First-principles data

Y2AlGaO6 (R-3); GGA-PBE (remark: doubtful: the cell and its end members may not have kept one structure); ΔH$_{mix}$ relative to YAlO$_3$ (R$\bar{3}$c) and YGaO$_3$ (R$\bar{3}$c) 3.359 meV atom⁻¹